hydroxylated monoclinic HfO2(001), with 7.6 bridging OH per nm², surface Hf atom (bonded to 6 O, and to O of the adsorbate; 1.1 Å below the adsorbate-free surface's top heavy atom) beside intact adsorbed MoO2Cl2, coverage 0.95 per nm²
functional: r2SCAN ΔSCF on r2SCAN+rVV10 geometries
remark: its lab check passed, but had no case like this; its calibration, in a metal, may not carry over; less sure for a transition metal in a compound
Hf 4f7/2 binding energy (referenced to the vacuum level of the adsorbate-free surface, calibrated to one measured line): 21.77 eV